Computed values

According to r2SCAN+rVV10, antipolar orthorhombic (Pbca) ZrO2 with Ce on 6.25% of the cation sites (clamped to the polar phase's (111) plane at +3% biaxial strain, in its own lowest orientation, one quasi-random Zr30Ce2O64 cell) has an effective coordination number of Ce of 6.9, a mean bond length of Ce of 2.296 Å, an effective coordination number of Zr of 6.7, a mean bond length of Zr of 2.170 Å, an effective coordination number of O of 3.4 and a mean bond length of O of 2.175 Å. At the r2SCAN+rVV10 level, m-HfO2 (P21/c) with 12.5 cat.% Ce filling consecutive cation layers one by one along the polar phase's a axis (fully relaxed Hf28Ce4O64 supercell) shows an effective coordination number of Ce of 6.6, a mean bond length of Ce of 2.253 Å, an effective coordination number of Hf of 6.7, a mean bond length of Hf of 2.132 Å, an effective coordination number of O of 3.4 and a mean bond length of O of 2.144 Å. According to r2SCAN+rVV10, monoclinic (P21/c) HfO2 with Ce on 6.25% of the cation sites (clamped to the polar phase's (111) plane at -2% biaxial strain, in its own lowest orientation, one quasi-random Hf30Ce2O64 cell) (remark: the monoclinic phase is strongly distorted) has an effective coordination number of Ce of 6.5, a mean bond length of Ce of 2.246 Å, an effective coordination number of Hf of 6.4, a mean bond length of Hf of 2.111 Å, an effective coordination number of O of 3.2 and a mean bond length of O of 2.121 Å. At the r2SCAN+rVV10 level, polar o-Hf0.5Zr0.5O2 with 6.25% of the cations replaced by Ce (on a (111) polar-phase template at +1% epitaxial strain, in its own energetically favored orientation, one Hf15Zr15Ce2O64 quasirandom configuration) shows an effective coordination number of Ce of 6.7, a mean bond length of Ce of 2.269 Å, an effective coordination number of Hf of 6.7, a mean bond length of Hf of 2.142 Å, an effective coordination number of Zr of 6.7 and a mean bond length of Zr of 2.153 Å.